First-principles data

## cubic InNaK2H6 (Fm-3m)
r2SCAN results
electron effective mass m*: 0.36 m_0

## hexagonal MnFrBr3 (P63/mmc)
r²SCAN+U+rVV10 results
electron effective mass m*: 1.90 m_0